1. ordered Hf0.5Zr0.5AsTe (Imm2, orthorhombic): r²SCAN volume 23.8 Å³ per atom
2. SrNi2Al5 (Immm): r²SCAN unscreened plasma energy of free electrons 4.67 eV, least unscreened plasma energy over polarisations 4.15 eV, lowest plasmon 14.36 eV, sunlight absorbed by an opaque piece 40 %, daylight through a 10 nm film 26 %, width of hyperbolic range 0.00 eV
3. TaTlK2Te4 (I-4, tetragonal): HSE computed least direct gap 1.89 eV, computed band gap with spin-orbit coupling 1.56 eV, computed least direct gap with spin-orbit coupling 1.73 eV
4. BiNi4Sb12 (Im-3, cubic): r²SCAN permittivity at 633 nm (ε1) -3.9, permittivity at 633 nm (ε2) 28